First-principles data

HfSiO4 in non-crystalline form, reaction Hf-O + H2O → Hf-OH + H-O of one molecule with one Hf-O bond, at one representative 2.24 Å Hf–O bond, attacked Hf coordinated by 6 O, leaving O by 1 Si and 2 Hf at 104° and 127° to that bond | rev-vdW-DF2 on r²SCAN+rVV10 geometries (remark: not checked against measurements; a learned potential made the glass; other bonds change too; the search is unsure in glasses with a metal) | pre-reactive complex energy relative to the separated reactants (free molecule and empty glass) -0.71 eV
amorphous In-Ga-Zn oxide (In:Ga:Zn = 10:1:1), In atom (with a share of the trapped electrons; neighbours O at 2.16, 2.17, 2.18, 2.23 and 2.33 Å; nearest metal In at 3.15 Å; 2.03 Å from the defect) at an O vacancy (charge 0; the missing O was bonded to 3 In; nearest metals In at 1.9 Å, In at 2.0 Å, In at 2.3 Å, In at 3.5 Å and In at 3.8 Å) | LAK on r²SCAN geometries (remark: such values missed their lab check, which had only other elements; a learned potential made the glass; it may ionize in a larger cell) | quadrupole coupling constant C_Q of ¹¹⁵In 69 MHz | EFG asymmetry parameter η 0.51
gas-phase ion-pair formation e⁻ + Mo(NtBu)F → MoF⁻ + NtBu⁺ (rearranged) + e⁻ | r²SCAN-D4//ωB97X-D3(BJ) (remark: not checked against measurements; a ground state's spin is unsure) | thermochemical reaction threshold ΔE(0 K) 10.00 eV
isolated Si⁰–Ca⁰ atom pair, lowest electronic state found, head-on collision, vs. center-of-mass energy | scalar-relativistic CCSD(T) (remark: not checked against measurements) | r_min(E = 1000 eV) 0.4328 angstrom | r_min(E = 3000 eV) 0.2731 angstrom
MoOCp adsorbed on Mo(111) | rev-vdW-DF2 | net QTAIM charge on the adsorbate -1.28 e | work function change upon adsorption at one adsorbate per 1.2 nm² -0.15 eV | highest adsorbate normal-mode frequency (harmonic approximation) 3101 cm-1
O-site vacancy in 5:1 In:Zn amorphous oxide (cation atomic ratio), sample #3, 174 atoms | HSE06 (relaxed in HSE06) (remark: a learned potential made the glass; not checked against measurements; corrected for the glass's own relaxation) | percolation threshold energy for long-range hopping above the most stable site, charge state +2 1.42 eV
isolated ZnO(11-20) slab of 10 cation planes built from the P6_3mc wurtzite phase, clean film held at -2% biaxial lattice strain | LDA on r²SCAN+rVV10 geometries (remark: not checked against measurements) | specific surface energy (mean of both faces, relative to the equally strained crystal) 1.30 J m⁻² | energy relative to the bulk wurtzite (P63mc) phase without strain 227.6 meV per cation | energy of the equally strained crystal that it was cut from relative to the bulk wurtzite (P63mc) phase without strain 1.3 meV per cation | absolute vacuum-level difference between the two surfaces 0.01 eV
TeH⁻ formation by dissociative electron capture in gaseous TeH(vinyl) with loss of a C2H3 radical | CCSD(T)//ωB97X-D3(BJ) (remark: not checked against measurements) | thermochemical reaction threshold ΔE(0 K) 0.56 eV
α-aluminium fluoride, substitutional C on the F site (CF), optimal growth conditions for doping, C at 0 eV and F at -5.04 eV on a chemical-potential scale where the pure elements are 0 | r²SCAN with HSE06 band edges (remark: not checked against measurements) | defect formation energy ΔHD,q (q = +1, EF = EV) 1.44 eV | defect formation energy ΔHD,q (q = 0, EF = EV) 6.16 eV | defect formation energy ΔHD,q (q = -1, EF = EV) 12.91 eV | defect formation energy ΔHD,q (q = -2, EF = EV) 22.35 eV | formation energy (EF = Eg/2) 6.16 eV
bare Ru(0001), reaction Ru(tmm)(CO)3 → Ru(tmm)(CO)2* + CO* (Ru(tmm)(CO)3 = tricarbonyl(trimethylenemethane)ruthenium) at a full inhibitor layer of benzaldehyde (bound by benzaldehyde → C7H5O* + ½ H2; 2.5 per nm²), less one molecule per cell,, 1.57 nm² cell, gas at 10 Pa | transition-state theory on optB88-vdW//r²SCAN+rVV10 (remark: not checked against measurements; from a constrained structure, not a true saddle; the inhibitors move aside, over an unknown barrier; the rate leaves out the wait in a deeper state, so may be far too fast; the top may be a constrained point on the way into the layer; with estimated vibrations) | log10(net TOF / s⁻¹) at 150 °C, without competing reactions 1.0 | log10(net TOF / s⁻¹) at 250 °C, without competing reactions 0.5 | log10(net TOF / s⁻¹) at 350 °C, without competing reactions 0.2
4H-silicon carbide, substitutional Ca on the Si site (CaSi), 4H, Si(k) site, charge state +1, 3 unpaired electrons | r2SCAN | Ca displacement from the ideal lattice site 0.08 angstrom
diamond cubic silicon, interstitial Br (Br_{i}), at the energy minimum of the migration path | PBEsol (remark: a rival form or path lies close; the same calculation in r2SCAN missed its lab check) | ΔV_rel (q = +1, EF = EV) 22.1 Å^3 | relaxation volume ΔV_rel of the +1 charge state, Fermi energy at the conduction band edge 19.1 Å^3
the aqueous cleavage of the Si-H bond of Si(OSiH3)3-H (a cluster model of silicon's native oxide) by F⁻ with NH4⁺, 3 further explicit waters, etchant at 1 mol/L, its parts already together, associative path | LC-ωPBE-D3(BJ)/SMD//B3LYP-D4 (remark: this method missed its lab check; the change with temperature is unreliable; B3LYP-D4 and ωB97M-V disagree, so the saddle may be misplaced) | lg(k/s⁻¹) per bond from Eyring theory at 80 °C and c(preassociated etchant) = 1 mol/L -0.9
amorphous InGaZnO4 of low density (5.24 g/cm³), Ga atom (bonded to 4 O at 1.81 to 1.87 Å) (the higher in coupling of 2 such), defect-free, quenched sample 5 | LAK on r²SCAN geometries (remark: such values missed their lab check; a learned potential made the glass) | ⁷¹Ga NMR quadrupolar coupling parameter C_Q 14.9 MHz
P42/nmc tetragonal HfO2, Ga on 18.8% of cation sites, compensating O vacancies on 4.69% of O sites, unstressed, disorder represented by a single Hf26Ga6O61 quasirandom cell | LDA (remark: the same calculation in r2SCAN+rVV10 missed its lab check; the tetragonal cell is distorted, and is tetragonal only on average) | tr(ε^S)/3 (static, relative) 23.1 | lowest principal clamped static permittivity ε^S 18.6 | middle principal static relative permittivity at fixed strain 23.6 | maximum principal value of the clamped static dielectric tensor (constant strain) 27.1
amorphous indium gallium zinc oxide with an atomic ratio of In:Ga:Zn = 3:1:2, Zn atom (bonded to 4 O; 3.68 Å from the defect) at interstitial H (charge -1; as H on metal; nearest metals Zn at 1.7 Å, Zn at 1.7 Å, In at 3.0 Å, In at 3.2 Å and Ga at 3.3 Å) | r2SCAN (remark: not checked against measurements; a learned potential made the glass; the structure isn't a minimum in HSE06; usually not the lowest form at this charge; includes a lasting rearrangement of the glass; without the cell's charged background, about 0.2 eV higher per unit of positive charge; with the core hole its sign may differ) | initial-state contribution to the Zn 1s binding energy shift from the average over Zn atoms in the defect-free film -0.40 eV | initial-state Zn 1s core-level binding energy shift relative to the same atom in the defect-free structure -0.06 eV